Simulation summary

[DFT (PBEsol)] lattice diffusion of Ni in Rh (remark: the same calculation in r2SCAN missed its lab check): Q = E_f + Em (E_f = 0 if no defect must form) = 3.77 eV
[r2SCAN meta-GGA] Nb diffusion in bulk Mo (remark: this method missed its lab check): Q = E_f + Em (E_f = 0 if no defect must form) = 4.44 eV
[RPBE] Mo diffusion along the coincidence interface of Ru(0001) with Ti-terminated TiN(111), matched at 16:13 surface cells, rotated by 13.9°, TiN strained by 0.3% and 0.3% (remark: the same calculation in r2SCAN missed its lab check; an idealized interface): Q ∥ [2-1-10] (incl. any defect formation) = 3.96 eV, Q ∥ [01-10] (incl. any defect formation) = 3.96 eV, minimum activation energy over directions, referenced to bulk diffusion = -0.93 eV, Ea,gb(min) − Ea,bulk + ΔE_seg = -1.03 eV
[DFT (PBEsol)] O diffusion along the coincidence interface of Mo(110) with N-terminated WC-type TaN(0001), matched at 15:14 surface cells, rotated by 0.4°, TaN strained by 1.4% and -0.7% (remark: the same calculation in r2SCAN missed its lab check; an idealized interface; metastable, as the host can rebuild around the defect): Q ∥ [-111] (incl. any defect formation) = 2.09 eV, Q ∥ [1-12] (incl. any defect formation) = 1.93 eV
[RPBE] Mg diffusion along the fcc Al Σ3[1-10](111) STGB (remark: the same calculation in r2SCAN missed its lab check): Q ∥ [1-10] (incl. any defect formation) = 1.11 eV, Q ∥ [11-2] (incl. any defect formation) = 1.11 eV, minimum activation energy over directions, referenced to bulk diffusion = -0.07 eV, Ea,gb(min) − Ea,bulk + ΔE_seg = -0.10 eV
[r2SCAN meta-GGA] lattice diffusion of Pt in Cu (remark: this method missed its lab check): Q = E_f + Em (E_f = 0 if no defect must form) = 2.31 eV
[r²SCAN+rVV10] O diffusion along the metastable form of the coincidence interface of Mo(110) with two sheets of graphene, matched at 16:22 surface cells, rotated by 6.2°, graphene strained by -0.1% and -2.6% (remark: the same calculation in r2SCAN missed its lab check; an idealized interface; some host atoms leave their sites in the lowest form; the clean interface may be only metastable): Q ∥ [-111] (incl. any defect formation) = 1.83 eV, Q ∥ [1-12] (incl. any defect formation) = 1.83 eV
[DFT (PBEsol)] transgranular (lattice) diffusion of N in fcc Au (remark: the same calculation in r2SCAN missed its lab check): Q = E_f + Em (E_f = 0 if no defect must form) = 0.73 eV
[DFT (PBEsol)] boron diffusion along the Σ=13 (431)[-111] symmetric tilt boundary of body-centred cubic W (remark: the same calculation in r2SCAN missed its lab check): Q ∥ [-111] (incl. any defect formation) = 0.95 eV, Q ∥ [2-57] (incl. any defect formation) = 3.09 eV, minimum activation energy over directions, referenced to bulk diffusion = -0.66 eV, Ea,gb(min) − Ea,bulk + ΔE_seg = -3.89 eV
[DFT (PBEsol)] O diffusion along the Σ11 (113)[1-10] symmetric tilt grain boundary in fcc Ag (remark: the same calculation in r2SCAN missed its lab check): Q ∥ [1-10] (incl. any defect formation) = 0.81 eV, Q ∥ [33-2] (incl. any defect formation) = 0.86 eV, minimum activation energy over directions, referenced to bulk diffusion = 0.33 eV, Ea,gb(min) − Ea,bulk + ΔE_seg = -0.30 eV
[DFT (PBEsol)] Co diffusion along the Σ7 (21-30)[0001] symmetric tilt grain boundary in hcp Ru (remark: the same calculation in r2SCAN missed its lab check; may depend on the cell's width): Q ∥ [0001] (incl. any defect formation) = 2.27 eV, minimum activation energy over directions, referenced to bulk diffusion = -2.93 eV, Ea,gb(min) − Ea,bulk + ΔE_seg = -3.38 eV
[DFT (PBEsol)] Pd diffusion along the Cu(111)/N-terminated WC-type TaN(0001) coincidence interface, surface cell ratio 4:3, misorientation 30°, ε1 = -0.6% and ε2 = -0.6% in TaN (remark: the same calculation in r2SCAN missed its lab check; an idealized interface): Q ∥ [-101] (incl. any defect formation) = 1.69 eV, Q ∥ [1-21] (incl. any defect formation) = 1.69 eV, minimum activation energy over directions, referenced to bulk diffusion = -0.51 eV, Ea,gb(min) − Ea,bulk + ΔE_seg = -0.54 eV
[RPBE] transgranular (lattice) diffusion of O in fcc Ir (remark: the same calculation in r2SCAN missed its lab check): Q = E_f + Em (E_f = 0 if no defect must form) = 2.63 eV
[r²SCAN+rVV10] Cl diffusion along the coincidence interface of Cu(111) with two sheets of graphene, coincidence lattice of 12:13 surface meshes, azimuthal rotation 16.1°, graphene strained by -1.5% and -1.5% (remark: the same calculation in r2SCAN missed its lab check; an idealized interface): Q ∥ [-101] (incl. any defect formation) = 0.64 eV, Q ∥ [1-21] (incl. any defect formation) = 0.64 eV, minimum activation energy over directions, referenced to bulk diffusion = -0.93 eV, Ea,gb(min) − Ea,bulk + ΔE_seg = -3.29 eV
[DFT (PBEsol)] interface diffusion of F along the Ir(111)‖3C-SiC(111) coincidence interface (Si-terminated 3C-SiC), surface cell ratio 4:3, misorientation 30°, ε1 = 1.9% and ε2 = 1.9% in SiC (remark: the same calculation in r2SCAN missed its lab check; an idealized interface): Q ∥ [-101] (incl. any defect formation) = 2.01 eV, Q ∥ [1-21] (incl. any defect formation) = 2.01 eV, minimum activation energy over directions, referenced to bulk diffusion = -1.27 eV, Ea,gb(min) − Ea,bulk + ΔE_seg = -3.65 eV
[DFT (PBEsol)] silver diffusion along the CSL heterointerface of Cu(111) and Ti(0001), coincidence lattice with 4:3 surface cells, θ = 30°, ε(Ti) = -0.6%, -0.6% (remark: the same calculation in r2SCAN missed its lab check; an idealized interface): Q ∥ [-101] (incl. any defect formation) = 1.46 eV, Q ∥ [1-21] (incl. any defect formation) = 1.46 eV
[DFT (PBEsol)] Al self-diffusion along the coincidence interface of Al(111) with N-terminated TiN(111), matched at 13:12 surface cells, rotated by 16.1°, TiN strained by -1.7% and -1.7% (remark: the same calculation in r2SCAN missed its lab check; an idealized interface; the clean interface may be only metastable): Q ∥ [-101] (incl. any defect formation) = 0.86 eV, Q ∥ [1-21] (incl. any defect formation) = 0.86 eV, minimum activation energy over directions, referenced to bulk diffusion = -0.53 eV
[r2SCAN meta-GGA] interface diffusion of Ti along the Rh(111)‖3C-SiC(111) coincidence interface (Si-terminated 3C-SiC), surface cell ratio 4:3, misorientation 30°, ε1 = 0.7% and ε2 = 0.7% in SiC (remark: this method missed its lab check; an idealized interface): Q ∥ [-101] (incl. any defect formation) = 3.20 eV, Q ∥ [1-21] (incl. any defect formation) = 3.20 eV, minimum activation energy over directions, referenced to bulk diffusion = -0.53 eV, Ea,gb(min) − Ea,bulk + ΔE_seg = -0.64 eV
[DD-PBE0] Si self-diffusion in bulk diamond-cubic Si, charge 0 (remark: not checked against measurements; not relaxed in its magnetic state): Q = E_f + Em (E_f = 0 if no defect must form) = 4.12 eV
[RPBE] interfacial diffusion of Ga at the Rh(111)/α-Al2O3(0001) coincidence interface with Al termination, surface cell ratio 3:1, misorientation 30°, ε1 = -2.2% and ε2 = -2.2% in Al2O3 (remark: the same calculation in r2SCAN missed its lab check; an idealized interface; the cell's two interfaces act on each other across the thin layer): Q ∥ [-101] (incl. any defect formation) = 1.69 eV, Q ∥ [1-21] (incl. any defect formation) = 1.69 eV, minimum activation energy over directions, referenced to bulk diffusion = -1.44 eV, Ea,gb(min) − Ea,bulk + ΔE_seg = -1.73 eV
[r2SCAN meta-GGA] H diffusion along the coincidence interface of Cu(111) with β-Si3N4(0001), matched at 9:1 surface cells, rotated by 0°, Si3N4 strained by -0.3% and -0.3% (remark: this method missed its lab check; an idealized interface): Q ∥ [-101] (incl. any defect formation) = 0.66 eV, Q ∥ [1-21] (incl. any defect formation) = 0.66 eV, minimum activation energy over directions, referenced to bulk diffusion = 0.30 eV, Ea,gb(min) − Ea,bulk + ΔE_seg = -0.16 eV
[r2SCAN meta-GGA] P diffusion along the Ir(111)/O-terminated α-quartz SiO2(0001) coincidence interface, surface cell ratio 13:4, misorientation 13.9°, ε1 = -0.4% and ε2 = -0.4% in SiO2 (remark: this method missed its lab check; an idealized interface; metastable, as the host can rebuild around the defect): Q ∥ [-101] (incl. any defect formation) = 1.63 eV, Q ∥ [1-21] (incl. any defect formation) = 1.63 eV, minimum activation energy over directions, referenced to bulk diffusion = -0.49 eV, Ea,gb(min) − Ea,bulk + ΔE_seg = -4.41 eV
[r2SCAN meta-GGA] lateral Cl diffusion within the coincidence-lattice interface of Ir(111) on N-terminated TiN(111), surface cell ratio 16:13, misorientation 13.9°, ε1 = 0.8% and ε2 = 0.8% in TiN (remark: this method missed its lab check; an idealized interface): Q ∥ [-101] (incl. any defect formation) = 2.46 eV, Q ∥ [1-21] (incl. any defect formation) = 2.46 eV, minimum activation energy over directions, referenced to bulk diffusion = -0.73 eV, Ea,gb(min) − Ea,bulk + ΔE_seg = -4.51 eV
[r2SCAN meta-GGA] O diffusion along the Rh(111)/N-terminated WC-type TaN(0001) coincidence interface, surface cell ratio 16:13, misorientation 13.9°, ε1 = 1.5% and ε2 = 1.5% in TaN (remark: this method missed its lab check; an idealized interface): Q ∥ [-101] (incl. any defect formation) = 2.27 eV, Q ∥ [1-21] (incl. any defect formation) = 2.27 eV, minimum activation energy over directions, referenced to bulk diffusion = 0.75 eV, Ea,gb(min) − Ea,bulk + ΔE_seg = -0.62 eV